Simulation summary

Compound & Case & Method & Remark & d(C–Ge) at the TS (bond formed) [Å] & d(In–Ge) at the TS (bond formed) [Å] & Transition-state interatomic distance of the In–C bond broken in the reaction [Å] & Lower bound on the imaginary mode frequency at the first-order saddle point [cm⁻¹] \\
\hline
otherwise unpassivated Ge(001)-(2×1) & reaction In(CH3)2* → InCH3* + CH3* (decomposition of an adsorbed fragment; the group's CH3 moves to a surface Ge atom that is bonded to its site, and its In atom bonds to a surface Ge atom that is two bonds from its site) at neighbouring atoms of two dimers in one row (Ge-In(CH3)2 and Ge-CH3), 2.56 nm² surface cell & r²SCAN+rVV10 & the surface rearranged as it relaxed & 2.51 & 2.93 & 2.43 & 421 \\